Simulation summary

Formula	Space group	System	Theory	Remark	Result	experiment
Sn3Si5Ge8	Cm	Cm order with 50% unlike pairs	GFN1-xTB (tight binding)	-	G_VRH 32.35 GPa; E_VRH 84.54 GPa; Poisson's ratio (Voigt–Reuss–Hill average) 0.306; theoretical Vickers hardness (H_v, empirical model) 4.886 GPa; longitudinal wave speed c_L in a polycrystal 5.057 km/s; polycrystalline transverse sound velocity 2.671 km/s	-
KLaRu2O6	P4/mmm	[110]–[001] shear strain: +3.6%	AM05	doubtful	maximum atom-resolved spin moment 0.003 Bohr magnetons	-
CoNi	P4/nmm	-	DFT-LDA	-	net magnetic moment μ 1.08 μB/atom	CoNi (Fm-3m): saturation moment per atom = 1.2 μB (extrapolated to 0 K and infinite field, magnetic induction)
ordered NiGe0.5Si0.5	P21	-	PBE+rVV10L	doubtful: it includes the strain energy of another functional's geometry	ΔH_f -0.29 eV/atom	-
Cd6S5Se	P-4m2	-	Stillinger-Weber (force field)	-	average volume per atom 25.3 Å³ per atom	-
ZnSnO3	P2/c	-	PBE+D3	doubtful: it includes the strain energy of another functional's geometry	ΔH_f -1.49 eV/atom	-
Na3FeO4	Pmn21	-	LDA+U	-	maximum atom-resolved spin moment 2.467 Bohr magnetons	-
ScSbSeTe2	-	two-dimensional crystal, lattice parameters set to AsSbSeTe2 values	GGA-PBE	without LO-TO splitting	ω_max(Γ) 247 cm-1	-
AgCuAl2	P-6m2	-1% equibiaxial strain in (0001)	GGA-PBEsol	without LO-TO splitting	ω_max(Γ) 294 cm-1	-
SrCdBiF	P4/nmm	-	SevenNet-l3i5 (machine-learned potential)	doubtful: it relaxed to a cell whose proportions differ from the given one's by over 8%	average volume per atom 26.0 Å³ per atom	-
2H-SiC	P63mc	started as wurtzite	Tersoff (force field)	-	bulk modulus 241 GPa	SiC (phase not stated): bulk modulus = 220 GPa (approximate)
CuSc	Cmcm	-	AM05	doubtful	average band velocity magnitude at E_F 2.586 10⁵ m/s	-
CuOsCa2O6	Fm-3m	lattice parameters set to LiOsCa2O6 values	rVV10	-	density of states within about 0.2 eV of the Fermi energy 0.502 states/eV per atom; spin polarisation in the vicinity of the Fermi level 34.67 %; maximum atom-resolved spin moment 0.811 Bohr magnetons	-
Bi2FeAlO6	R3	-	DFT-LDA	not the ground state	electron band mass 3.24 m₀	-
ordered Hf0.75Zr0.25N	I4/mmm	+1.2% equibiaxial strain in (110)	GGA-PBE	-	average volume per atom 12.0 Å³ per atom	-
C15 TiCo2	Fd-3m	-	GGA-PBE	-	net magnetic moment μ 0.34 μB/atom	-
Fe6PtNi	P4/mmm	-	GGA-PBE	-	net magnetic moment μ 2.12 μB/atom	-
Cs2LiInCl6	P4/mmm	+1.6% biaxial strain in the (001) plane	GGA-PBEsol	-	relative change in the (001) interplanar spacing -1.385 %	-
CdGa5P4	R3m	-	r2SCAN+rVV10	-	theoretical band-gap energy 0.00 eV	-
γ-TiAl	-	lattice parameters set to TiGa values	r²SCAN	-	Debye temperature derived from elastic moduli 600.0 K	-
Se	Pm-3m	-	GGA-PBEsol	-	ρ_calc 6.066 g cm⁻³; mean distance to the closest neighbouring atom 2.786 Å; a-axis lattice constant 2.786 Å; mean distance d_avg of the 6 nearest atoms from the Se site 2.786 Å	Se (phase not stated): density = 4.81 g/cm³ (printed as specific gravity)
CaTiO2S	P4/mmm	-	revPBE	doubtful: it includes the strain energy of another functional's geometry	ΔH_f -2.31 eV/atom	-
Ba2TiTaO6	P4/mmm	+1% equibiaxial strain in (001)	PBEsol+U	-	density of states within about 0.2 eV of the Fermi energy 0.211 states/eV per atom	-
Sr2ZrTiO6	P4mm	-	GGA-PBEsol	-	ρ_calc 5.213 g cm⁻³; mean distance to the closest neighbouring atom 2.101 Å; a-axis lattice constant 4.003 Å; c lattice constant 8.156 Å; minimum Ti–neighbor distance d_min 1.812 Å	-